Calculated properties

gaseous Mg(SiMe3)2 by PBE0-D3(BJ) → Mg-Si distance (centre to ligand) 2.616 Å, intrinsic atomic orbital charge on the central Mg 1.06 e, Bader charge on the central Mg 1.34 e
gaseous Mg(SiH3)2, name: bis(silyl)magnesium by ωB97X-D3(BJ) → Mg-Si distance (center to ligand) 2.560 Å, Si-Mg-Si angle 180 degrees